Computed values

Task: estimate the DFT-r2SCAN result for the Ru_{Hf} defect in m-hafnia (spin magnetic moments of 1 and 0 μB in charge states -1 and -2, respectively) (remark: the host also self-traps holes; from an extrapolated curve; such barriers missed their lab check, and real ones can be far lower).
Answer: hole capture barrier Eb (classical, CCD, initial charge state q = -2) 1.87 eV